| Crystal | Symmetry | System | Functional | Remark | Mean outward shift of the defect site's first shell of neighbours [Å] | Largest shift of a host atom [Å] |
|---|---|---|---|---|---|---|
| Ta3W2N5 | Amm2, no. 38 | neutral W monovacancy (site 2 of 2), 50-atom host supercell | DFT (r2SCAN) | - | 0.077 | 0.095 |
| RuCo3Ge3Si | R3, no. 146 | neutral Ge monovacancy, 32-atom host supercell | DFT (r2SCAN) | - | -0.049 | 0.177 |
| Ti3PtSe6 | R-3, no. 148 | neutral Pt on the Se site, 30-atom host supercell | DFT (r2SCAN) | - | -0.033 | 0.137 |
| InGa7Te2Se6 | P1 | neutral Se-on-Te antisite (next to 1 Ga and 2 In), 32-atom cell | rVV10 | - | -0.041 | 0.058 |
| SnGe11 | P31m, no. 157 | neutral Ge monovacancy (site 3 of 5), 36-atom host supercell | DFT (r2SCAN) | - | -0.232 | 0.653 |
| ScCu2Al3 | P6/mmm, no. 191 | neutral Sc on the Cu site, 36-atom host supercell | DFT (r2SCAN) | - | 0.132 | 0.148 |
| Pd2AuSnSb | P3m1, no. 156 | neutral Sb monovacancy, 30-atom host supercell | DFT (r2SCAN) | - | 0.011 | 0.408 |
| Pd2CuSn | P4/mmm | neutral Cu vacancy, 32-atom cell | DFT (r2SCAN) | - | -0.011 | 0.083 |
| In4Ga3P6As | Cm | neutral In vacancy (site 2 of 4), 42-atom cell | DFT (PBEsol) | - | -0.474 | 0.586 |
| LaBiAl2O6 | R3, no. 146 | neutral La on the Al site (site 2 of 2), 40-atom host supercell | hybrid DFT (HSE06) | - | 0.273 | 0.472 |
| Ti4Pt4GeSi3 | I-42m, no. 121 | neutral Ti on the Pt site, 24-atom host supercell | DFT (r2SCAN) | - | 0.014 | 0.041 |
| ZrTi3N | Pm-3m, no. 221 | neutral Zr on the Ti site, 40-atom host supercell | DFT (r2SCAN) | - | 0.092 | 0.092 |
| La5Sb3Br | P63/mcm, no. 193 | neutral Br monovacancy, 36-atom host supercell | DFT (r2SCAN) | - | -0.103 | 0.115 |
| Ti2GaGe3 | Amm2 | neutral Ga vacancy, 54-atom cell | DFT (r2SCAN) | - | -0.062 | 0.154 |
| FeB2O4 | C2/c, no. 15 | neutral B on the Fe site, 28-atom host supercell | hybrid DFT (HSE06) | not the ground state | -0.027 | 0.252 |
| RhPt5In2 | Pbam, no. 55 | neutral Rh on the In site, 32-atom host supercell | DFT (r2SCAN) | - | -0.050 | 0.068 |
| Y3TaPd12 | P4/mmm, no. 123 | neutral Pd monovacancy (site 2 of 5), 32-atom host supercell | DFT (r2SCAN) | - | -0.067 | 0.103 |
| CaGa3Al | I4mm | neutral Al vacancy, 25-atom cell | DFT (r2SCAN) | - | -0.290 | 0.311 |
| FePd2Ni5 | Pbam, no. 55 | neutral Ni on the Fe site, 32-atom host supercell | DFT (r2SCAN) | - | -0.005 | 0.031 |
| potassium calcium bromide | R-3, no. 148 | neutral Br monovacancy, 30-atom host supercell | DFT (r2SCAN) | - | -0.113 | 0.328 |
| Sc8C3N | R-3m, no. 166 | neutral Sc monovacancy (next to 3 C), 24-atom host supercell | DFT (r2SCAN) | - | 0.130 | 0.130 |
| Al2B4N5As | Cm, no. 8 | neutral N monovacancy (site 1 of 5), 24-atom host supercell | DFT (r2SCAN) | - | -0.039 | 0.355 |
| TiWRu3Co3 | P-4m2, no. 115 | neutral Co monovacancy (next to 2 Co, 6 Ru, 2 Ti and 2 W), 32-atom host supercell | DFT (r2SCAN) | - | 0.003 | 0.050 |
| TiMo3Se3Te5 | P1, no. 1 | neutral Ti on the Mo site (next to 1 Se and 5 Te), 24-atom host supercell | r2SCAN+rVV10 | - | 0.010 | 0.087 |